Crystal  Space group  System  Theory  Remark  Surface energy [J/m²]
ScPd2Cu  I4/mmm, #139  (100)-oriented surface, 8.0 Å film  LDA  doubtful: it includes the strain energy of another functional's geometry  2.1
orthorhombic yttrium orthoferrite  -  (100)-oriented surface, 8.3 Å film  MACE-MPA-0 (machine-learned potential)  -  1.1
Y2RhSi2  C2/m, #12  (010)-oriented surface, 6.3 Å film  r2SCAN  -  1.8
BeCd3S2Te2  R3m, #160  (11-20)-oriented surface, 8.4 Å film  r2SCAN  -  0.3
hexagonal UPt3  -  (0001)-oriented surface, 5.0 Å film  HSE06  doubtful: it includes the strain energy of another functional's geometry  1.2
CrIr2  P-62m, #189  (10-10)-oriented surface, 6.2 Å film  BLYP  doubtful: it includes the strain energy of another functional's geometry  2.0
LuPtSn  P-62m, #189  (10-10)-oriented surface, 12.8 Å film  PBEsol  -  1.5
Ba2Mg6In  C2/m  (100) surface, 15.9 Å film  PBEsol  -  0.5